Simulation summary

At the r2SCAN level, the (001) surface of Zr5TaN6 (No. 12) (terminated by half a layer of Zr over 3 N) shows a surface formation energy of 2.62 J/m^2.